When ordered SnSe0.75S0.25 [Pm, no. 6] is calculated with r2SCAN+rVV10, the ρ is 5.79 g/cm^3, the energy relative to competing phases is 3 meV/atom and the cohesive energy is 3.59 eV atom⁻¹. We ran r2SCAN+rVV10 on ordered CdTe0.5Se0.5 [R3m, no. 160] and found that its magnetic moment per atom is 0.00 μB per atom. We ran r2SCAN+rVV10 on HoZnIn5(001) [P4/mmm, no. 123] and found that its surface energy per unit area is 0.79 J m⁻². When Ru3IrO8 [Immm] is calculated with r2SCAN, for the best-conducting or the mean polarisation (remark: above a zero of ε1 at 0.43 eV that is too damped to count), the first plasmon energy Ep (best-conducting or mean polarisation) is 10.52 eV. When RbTbSe2 [R-3m, no. 166] is calculated with r2SCAN, the B0 is 40 GPa. When Ba6P3O [Cmc21, no. 36] is calculated with r2SCAN+rVV10, the atomic volume is 36.1 Å³/atom. When CsCl-type MnRh is calculated with PBEsol, the mean spin polarisation of the phonon-limited current is -6 %, the phonon-limited current spin polarization P, maximized over direction is 6 %, the abs(mean current spin polarization), e–ph scattering only is 6 % and the phonon-limited resistivity along the most conductive direction at 300 K is 6.60 μΩ-cm. When Mo2Ga2C [P63/mmc, no. 194] is calculated with r2SCAN, the atomic volume is 14.4 Å³/atom.